Calculated properties

Sc₃HfRh₂ (Pmc2₁, orthorhombic) by DFT-r2SCAN -> mean Bader atomic volume of scandium 12.1 Å^3, mean Bader atomic volume of hafnium 17.6 Å^3, mean Bader atomic volume of rhodium 31.8 Å^3
Y₈Pd₂Ag (C2/m, monoclinic) by DFT-r2SCAN -> mean Bader atomic volume of yttrium 22.4 Å^3, mean Bader atomic volume of palladium 39.6 Å^3, mean Bader atomic volume of silver 42.1 Å^3
La₂Au₄Ga₃Bi (P-4m2, tetragonal) by DFT-r2SCAN -> mean Bader atomic volume of lanthanum 23.1 Å^3, mean Bader atomic volume of gold 25.6 Å^3, mean Bader atomic volume of gallium 16.5 Å^3, mean Bader atomic volume of bismuth 26.5 Å^3
SrNiZn3 (Cmcm) by DFT-r2SCAN -> mean Bader atomic volume of strontium 18.8 Å^3, mean Bader atomic volume of nickel 15.6 Å^3, mean Bader atomic volume of zinc 18.9 Å^3
Sc₆HfS₈ (Fm-3m, cubic) by DFT-r2SCAN -> mean Bader atomic volume of scandium 10.5 Å^3, mean Bader atomic volume of hafnium 13.1 Å^3, mean Bader atomic volume of sulfur 25.3 Å^3
Ba₂(O₂)F₂ (C2/m, monoclinic) by DFT-r2SCAN -> mean Bader atomic volume of barium 24.6 Å^3, mean Bader atomic volume of oxygen 14.2 Å^3, mean Bader atomic volume of fluorine 16.9 Å^3
Cu2ZnAlSe4 (I-42m) by DFT-r2SCAN -> mean Bader atomic volume of copper 14.8 Å^3, mean Bader atomic volume of zinc 14.5 Å^3, mean Bader atomic volume of aluminum 6.5 Å^3, mean Bader atomic volume of selenium 30.5 Å^3
Sr₂ZrVO₆ (P2₁/c, monoclinic) by r2SCAN+U -> mean Bader atomic volume of strontium 15.9 Å^3, mean Bader atomic volume of zirconium 9.7 Å^3, mean Bader atomic volume of vanadium 6.7 Å^3, mean Bader atomic volume of oxygen 13.1 Å^3
Ca₂Ni₂Zn₃ (C2/m, monoclinic) by DFT-r2SCAN -> mean Bader atomic volume of calcium 14.6 Å^3, mean Bader atomic volume of nickel 19.1 Å^3, mean Bader atomic volume of zinc 19.4 Å^3
ordered La₃PTe₀.₅Se₁.₅ (C2/m, monoclinic) by r2SCAN+rVV10 -> mean Bader atomic volume of lanthanum 23.3 Å^3, mean Bader atomic volume of phosphorus 32.8 Å^3, mean Bader atomic volume of tellurium 39.4 Å^3, mean Bader atomic volume of selenium 33.9 Å^3
K₃Cd₂RhO₆ (C2/m, monoclinic) by DFT-r2SCAN -> mean Bader atomic volume of potassium 17.2 Å^3, mean Bader atomic volume of cadmium 15.0 Å^3, mean Bader atomic volume of rhodium 10.7 Å^3, mean Bader atomic volume of oxygen 13.1 Å^3
C₁₈H₁₄ClN₃O₃ (P-1, triclinic) by r2SCAN+rVV10 -> mean Bader atomic volume of carbon 9.3 Å^3, mean Bader atomic volume of hydrogen 4.9 Å^3, mean Bader atomic volume of oxygen 17.4 Å^3, mean Bader atomic volume of nitrogen 18.0 Å^3, mean Bader atomic volume of chlorine 31.6 Å^3
Ca₃Ag₄Si₄ (Immm, orthorhombic) by DFT-r2SCAN -> mean Bader atomic volume of calcium 14.3 Å^3, mean Bader atomic volume of silver 23.5 Å^3, mean Bader atomic volume of silicon 23.2 Å^3
Ta2Mn3Si (P63/mmc) by DFT-r2SCAN -> mean Bader atomic volume of tantalum 14.9 Å^3, mean Bader atomic volume of manganese 12.1 Å^3, mean Bader atomic volume of silicon 14.8 Å^3
K₂CoSiO₄ (Pca2₁, orthorhombic) by r2SCAN+U -> mean Bader atomic volume of potassium 18.3 Å^3, mean Bader atomic volume of cobalt 11.4 Å^3, mean Bader atomic volume of silicon 2.8 Å^3, mean Bader atomic volume of oxygen 16.2 Å^3
Mn₅(AsO₄)₃Cl (P6₃/m, hexagonal) by r2SCAN+U -> mean Bader atomic volume of manganese 10.5 Å^3, mean Bader atomic volume of arsenic 7.6 Å^3, mean Bader atomic volume of oxygen 13.7 Å^3, mean Bader atomic volume of chlorine 25.1 Å^3
Ga3Sn (Fm-3m) by DFT-r2SCAN -> mean Bader atomic volume of gallium 19.5 Å^3, mean Bader atomic volume of tin 24.2 Å^3
Ru₂GaSn (Fm-3m, cubic) by DFT-r2SCAN -> mean Bader atomic volume of ruthenium 16.9 Å^3, mean Bader atomic volume of gallium 11.6 Å^3, mean Bader atomic volume of tin 14.4 Å^3
SrCo4Ge6 (I-42m) by DFT-r2SCAN -> mean Bader atomic volume of strontium 15.9 Å^3, mean Bader atomic volume of cobalt 12.5 Å^3, mean Bader atomic volume of germanium 17.4 Å^3
Rb₄SiS₄ (P4₂/nmc, tetragonal) by r2SCAN+rVV10 -> mean Bader atomic volume of rubidium 29.4 Å^3, mean Bader atomic volume of silicon 5.7 Å^3, mean Bader atomic volume of sulfur 38.5 Å^3
CuW2Cl10 (P-1) by r2SCAN+U+rVV10 -> mean Bader atomic volume of copper 10.6 Å^3, mean Bader atomic volume of tungsten 12.9 Å^3, mean Bader atomic volume of chlorine 27.8 Å^3
TcCl₂F₅ (P-1, triclinic) by r2SCAN+rVV10 -> mean Bader atomic volume of technetium 9.5 Å^3, mean Bader atomic volume of chlorine 27.7 Å^3, mean Bader atomic volume of fluorine 15.4 Å^3
HfRhPtAl (I-4m2, tetragonal) by DFT-r2SCAN -> mean Bader atomic volume of hafnium 12.1 Å^3, mean Bader atomic volume of rhodium 19.7 Å^3, mean Bader atomic volume of platinum 23.3 Å^3, mean Bader atomic volume of aluminum 7.9 Å^3
Na₂Ni₃(PO₄)₂(OH)₂ (C2/m, monoclinic) by r2SCAN+U -> mean Bader atomic volume of sodium 9.2 Å^3, mean Bader atomic volume of nickel 8.5 Å^3, mean Bader atomic volume of hydrogen 1.5 Å^3, mean Bader atomic volume of phosphorus 2.9 Å^3, mean Bader atomic volume of oxygen 14.1 Å^3
LiGa(BO3)(OH)·H2O (Cc) by r2SCAN+rVV10 -> mean Bader atomic volume of lithium 2.9 Å^3, mean Bader atomic volume of gallium 8.9 Å^3, mean Bader atomic volume of hydrogen 2.0 Å^3, mean Bader atomic volume of boron 1.6 Å^3, mean Bader atomic volume of oxygen 18.0 Å^3
Ba₂Ag₃AlSn₄ (P-4m2, tetragonal) by DFT-r2SCAN -> mean Bader atomic volume of barium 27.8 Å^3, mean Bader atomic volume of silver 24.4 Å^3, mean Bader atomic volume of aluminum 16.7 Å^3, mean Bader atomic volume of tin 30.3 Å^3
ScFe₅Ga₇ (Imm2, orthorhombic) by DFT-r2SCAN -> mean Bader atomic volume of scandium 11.5 Å^3, mean Bader atomic volume of iron 12.8 Å^3, mean Bader atomic volume of gallium 15.6 Å^3
BaSr₃Ca₂ (P4/mmm, tetragonal) by DFT-r2SCAN -> mean Bader atomic volume of barium 52.0 Å^3, mean Bader atomic volume of strontium 42.9 Å^3, mean Bader atomic volume of calcium 68.9 Å^3
C4H6O6 (P-1) by r2SCAN+rVV10 -> mean Bader atomic volume of carbon 5.1 Å^3, mean Bader atomic volume of hydrogen 2.9 Å^3, mean Bader atomic volume of oxygen 15.0 Å^3
Co2IrSb6 (P-31m) by DFT-r2SCAN -> mean Bader atomic volume of cobalt 13.6 Å^3, mean Bader atomic volume of iridium 22.5 Å^3, mean Bader atomic volume of antimony 24.0 Å^3
Co₅NiAl₆ (Cmmm, orthorhombic) by DFT-r2SCAN -> mean Bader atomic volume of cobalt 17.9 Å^3, mean Bader atomic volume of nickel 17.4 Å^3, mean Bader atomic volume of aluminum 5.2 Å^3
Na3Tl3SnO8 (R-3m) by DFT-r2SCAN -> mean Bader atomic volume of sodium 8.4 Å^3, mean Bader atomic volume of thallium 16.3 Å^3, mean Bader atomic volume of tin 10.1 Å^3, mean Bader atomic volume of oxygen 15.7 Å^3